Computed values

Sr2InTaO6 (Fm-3m), holes by r²SCAN+SOC → S (600 K, doping 1e+18 cm⁻³) 824 μV K⁻¹, S (600 K, doping 1e+19 cm⁻³) 626 μV K⁻¹, S (600 K, doping 1e+20 cm⁻³) 428 μV K⁻¹, S (600 K, doping 1e+21 cm⁻³) 235 μV K⁻¹
Sr5SnSe6 (C2/m), electrons by r²SCAN+SOC → S (600 K, doping 1e+18 cm⁻³) -585 μV K⁻¹, S (600 K, doping 1e+19 cm⁻³) -388 μV K⁻¹, S (600 K, doping 1e+20 cm⁻³) -198 μV K⁻¹, S (600 K, doping 1e+21 cm⁻³) -52 μV K⁻¹
rhombohedral LiDyS2 (R-3m, #166), hole-type charge carriers by HSE06 → S (600 K, doping 1e+18 cm⁻³) 647 μV K⁻¹, S (600 K, doping 1e+19 cm⁻³) 449 μV K⁻¹, S (600 K, doping 1e+20 cm⁻³) 254 μV K⁻¹, S (600 K, doping 1e+21 cm⁻³) 106 μV K⁻¹
hexagonal CdBr2 (P63mc, #186), conduction-band electrons by HSE06+SOC → S (600 K, doping 1e+18 cm⁻³) -420 μV K⁻¹, S (600 K, doping 1e+19 cm⁻³) -228 μV K⁻¹, S (600 K, doping 1e+20 cm⁻³) -82 μV K⁻¹
orthorhombic Ag2CdSiSe2S2 (Fmm2, #42), conduction-band electrons by HSE06+SOC → S (600 K, doping 1e+18 cm⁻³) -368 μV K⁻¹, S (600 K, doping 1e+19 cm⁻³) -182 μV K⁻¹, S (600 K, doping 1e+20 cm⁻³) -58 μV K⁻¹
double perovskite Ba2MgWO6 (Fm-3m), holes by r²SCAN+SOC → S (600 K, doping 1e+18 cm⁻³) 827 μV K⁻¹, S (600 K, doping 1e+19 cm⁻³) 629 μV K⁻¹, S (600 K, doping 1e+20 cm⁻³) 431 μV K⁻¹, S (600 K, doping 1e+21 cm⁻³) 234 μV K⁻¹
LiPF6 (R-3), holes by r²SCAN+SOC (remark: The holes are so heavy that they may hop rather than move in bands, which the calculation assumes) → S (600 K, doping 1e+18 cm⁻³) 943 μV K⁻¹, S (600 K, doping 1e+19 cm⁻³) 745 μV K⁻¹, S (600 K, doping 1e+20 cm⁻³) 546 μV K⁻¹, S (600 K, doping 1e+21 cm⁻³) 347 μV K⁻¹
trigonal Mg3Cu2Zn2P4 (P-3m1, #164), conduction-band electrons by HSE06+SOC → S (600 K, doping 1e+18 cm⁻³) -12 μV K⁻¹, S (600 K, doping 1e+19 cm⁻³) -74 μV K⁻¹, S (600 K, doping 1e+20 cm⁻³) -171 μV K⁻¹, S (600 K, doping 1e+21 cm⁻³) -49 μV K⁻¹
AlSnSe (R-3m), electrons by r²SCAN+SOC (remark: The undoped crystal's own electrons and holes change the coefficient by 10 μV/K or more up to 10²¹ per cm³ at 300 K, up to 10²¹ at 600 K and up to 10²¹ at 900 K, and the second set's often at heavier doping and lower temperature too. Those values, of which some even have their sign reversed, hang on the overlap, and on giving electrons and holes the same relaxation time. r2SCAN can close a real gap. HSE06 gives these bands no gap) → S (600 K, doping 1e+18 cm⁻³) -21 μV K⁻¹, S (600 K, doping 1e+19 cm⁻³) -22 μV K⁻¹, S (600 K, doping 1e+20 cm⁻³) -25 μV K⁻¹, S (600 K, doping 1e+21 cm⁻³) -55 μV K⁻¹
orthorhombic Y3NbO7 (C2221, #20), hole-type charge carriers by r²SCAN+SOC → S (600 K, doping 1e+18 cm⁻³) 700 μV K⁻¹, S (600 K, doping 1e+19 cm⁻³) 502 μV K⁻¹, S (600 K, doping 1e+20 cm⁻³) 308 μV K⁻¹, S (600 K, doping 1e+21 cm⁻³) 141 μV K⁻¹
monoclinic SnSe3 (P21/m, #11), hole-type charge carriers by HSE06+SOC → S (600 K, doping 1e+18 cm⁻³) 20 μV K⁻¹, S (600 K, doping 1e+19 cm⁻³) 21 μV K⁻¹, S (600 K, doping 1e+20 cm⁻³) 27 μV K⁻¹, S (600 K, doping 1e+21 cm⁻³) 28 μV K⁻¹
monoclinic Zn2AlAsO6 (C2/c, #15), conduction-band electrons by r²SCAN+SOC → S (600 K, doping 1e+18 cm⁻³) -436 μV K⁻¹, S (600 K, doping 1e+19 cm⁻³) -244 μV K⁻¹, S (600 K, doping 1e+20 cm⁻³) -88 μV K⁻¹